First-principles data

At the DFT-r2SCAN level, Y3HfN4 [Cmmm] shows a formation energy of -1.98 eV/atom.

According to HSE06, on the structure from r²SCAN, GdInO3 [P63cm] has an electronic permittivity in HSE06 of 3.91.

At the DFT-r2SCAN level, Mn₃WO₆ [R3̄] (gap: HSE06, wavelength: 589, thickness: 500) shows a calculated Kane energy of the transition across the least direct gap of 0.05 eV.

According to DFT-r2SCAN, La₆ZrO₁₂ [R3̄] has a formation energy of -3.45 eV/atom.

According to phonons at Γ and the response to a field (r²SCAN+rVV10), ZnSbO₂Cl [P2₁/m] has a static permittivity, as AMSET was given it of 15.9 and a polar phonon's effective energy of 47 meV.

At the DFT-r2SCAN level, AgCd2GaS4 [Pmn21] shows a density of 4.70 g/cm³, an energy above competing phases of -1 meV/atom and a cohesive energy of 3.17 eV/atom. When it is measured, the density is 4.7557 g/cm³ (orthorhombic, X-ray density).

At the AMSET without the carriers' screening of phonons (r²SCAN's bands fitted to HSE06's, with spin-orbit coupling) level, ScIn3S6 [R3] shows a share of polar phonons in the pure crystal's scattering of electrons at 900 K of 97 %, a ratio of the best axis's peak power factor with electrons at 900 K by AMSET to the worst axis's at that doping of 6.5, a peak power factor with electrons at 900 K by AMSET along the best axis of 7.1 μW/(cm K²), a conductivity with 10¹⁹ electrons per cm³ at 900 K by AMSET of 22 S/cm and a mobility with 10¹⁹ electrons per cm³ at 900 K by AMSET of 14 cm²/(V s).

At the DFT-r2SCAN level, the δ-strontium metasilicate (001) surface shows an ionization potential of 6.00 eV.

According to r²SCAN+rVV10, NaZn₂InTe₄ [I4̄] has a density of 5.01 g/cm³, an energy above competing phases of 57 meV/atom and a cohesive energy of 2.72 eV/atom.

According to DFT-HSE06, BaAu₂S₂ [I4₁/amd] has a highest vibration at Γ, without the longitudinal shift, in HSE06 of 346 cm⁻¹, a scattering efficiency of the strongest Raman line above 50 cm⁻¹ in HSE06 of 217.9 10⁻⁹ per cm and steradian, a scattering efficiency of all the Raman lines above 50 cm⁻¹, longitudinal ones aside, in HSE06 of 372.3 10⁻⁹ per cm and steradian, a share of the strongest Raman line in the spectrum's area, in HSE06 of 59 % and a frequency of the strongest Raman line in HSE06 of 339 cm⁻¹.

At the DFT-r2SCAN level, Cs3Au4 [Immm] shows a depth of absorption at 30.4 nm by TDDFT of 23.9 nm, a depth of absorption at 58.4 nm by TDDFT of 8.9 nm, a reflectance at 30.4 nm by TDDFT of 0.48 % and a reflectance at 58.4 nm by TDDFT of 7.8 %.

According to DFT-r2SCAN, the Ti₄InC₂ (025) surface [Cmcm] has a surface energy of 1.92 J/m2.

At the HSE06 with spin-orbit coupling where it matters, over all directions level, AgInSnS₄ [Imma] shows an electron effective mass of 0.20 m_e.

At the r²SCAN+rVV10 level, NaAl6Sb7Te8Cl24 [P1] shows a bulk modulus of 15 GPa.

At the r²SCAN+rVV10 level, the CsAsTe₂ (021) surface [P2₁/c] shows a surface energy of 0.25 J/m2.

At the anisotropic Eliashberg theory in r²SCAN level, Sc₂WC₂ [C2/c] shows a superconducting temperature by anisotropic Eliashberg theory in r2SCAN of 0.2 K.

At the DFT-r2SCAN level, the Pd₃C (011̄2) surface [R3̄c] shows a surface energy of 1.38 J/m2.

According to r²SCAN+rVV10, the monoclinic nitrogen tetroxide (100) surface has an ionization potential of 7.80 eV.

According to HSEsol, Ag2CdSnTe4 [I-4] has a volume of 32.7 Å³/atom.

According to G0W0 from r²SCAN, beryllium aluminum oxide [Pnma] has a calculated least direct gap by G0W0 with spin-orbit coupling of 9.98 eV and a calculated excess of the least direct gap over the band gap by G0W0 with spin-orbit coupling of 0.00 eV.

According to r²SCAN+U, AgFeMo2O8 [P2/c] has a lowest optical vibration of 68 cm⁻¹.

According to DFT-r2SCAN, Sc3As2Se [Immm] has a phonon-limited resistivity at 300 K along the best direction of 16.40 μΩ cm.

At the DFT-r2SCAN level, Ta₄NbGe₃ [I4/mcm] shows a shear modulus of 118 GPa and a Young's modulus of 297 GPa.

At the r²SCAN+U level, MgNi₂F₆ [P3̄1m] shows a bulk modulus of 109 GPa.